NaCu2Ag3Cl6 (C2, No. 5) / DFT (LDA) (remark: doubtful: it includes the strain energy of another functional's geometry) / ΔE_mix vs. P-4m2 CuAgCl2 and P-4m2 NaAgCl2: -2.52 meV per atom